DFT results

## reaction of Ru(OH)* with H* forming Ru* and H2O* on Ru(0001)
harmonic transition-state theory on rev-vdW-DF2 results
remark: this method missed its lab check on barriers; the saddle is only one stage's, and another may be higher; DFT didn't follow the whole path
log10 of the forward reaction rate per site in s⁻¹ at unit coverages and 200 °C: -4.2
log10 of the forward reaction rate per site in s⁻¹ at unit coverages and 300 °C: -1.1
log10 of the forward reaction rate per site in s⁻¹ at unit coverages and 400 °C: 1.0
lg(k_rev/s⁻¹) at 300 °C, site-normalised, unit coverages: 7.3

## the reaction BH2OC(CH3)(CHC(CH3)(O))* → acac* + BH2* on Mo(111), acac: acetylacetonate
harmonic transition-state theory on optB88-vdW//rev-vdW-DF2 results
remark: the same calculation in rev-vdW-DF2 missed its lab check on barriers
log10 of the rate constant of the forward reaction in s⁻¹ at 200 °C: 9.9
log10 of the rate constant of the forward reaction in s⁻¹ at 300 °C: 10.4
log10 of the rate constant of the forward reaction in s⁻¹ at 400 °C: 10.7
lg(k_rev/s⁻¹) at 300 °C, site-normalised, unit coverages: 3.5
base-10 logarithm of the reactive sticking coefficient at 300 °C: 0.0